DFT results

SbInSe3 (P21/m) / r²SCAN-L / volume: 27.8 Å^3/atom
SnSbSe3 (R-3, no. 148) / rVV10 / formation energy per atom: -0.23 eV/atom
ordered Zr0.5Ti0.5TaMo3 (Amm2, no. 38), under biaxial strain of -1% in the (001) plane / PET-OMat-S (machine-learned potential) / volume: 16.7 Å^3/atom
Pd2Ta (Immm, no. 71) / r²SCAN / distance from Ta to its farthest first-shell neighbor: 2.876 Å